Computed values

β-silicon carbide, C-site P (P_C), 1E20 defects/cc, defect charge +1, free-carrier scattering off; HSE06 (partly with r²SCAN force constants) + T-matrix and Boltzmann transport (remark: the same calculation in r2SCAN missed its lab check on dopants that give free carriers); mode-averaged phonon scattering rate at 2 THz due solely to defect-induced mass disorder 0.031 ns⁻¹; mode-averaged phonon scattering rate at 3 THz due solely to defect-induced mass disorder 0.17 ns⁻¹; mode-averaged phonon scattering rate at 4 THz due solely to defect-induced mass disorder 0.63 ns⁻¹; mode-averaged phonon scattering rate at 6 THz due solely to defect-induced mass disorder 5.0 ns⁻¹; mode-averaged phonon scattering rate at 8 THz due solely to defect-induced mass disorder 26 ns⁻¹; mode-averaged phonon scattering rate at 12 THz due solely to defect-induced mass disorder 16 ns⁻¹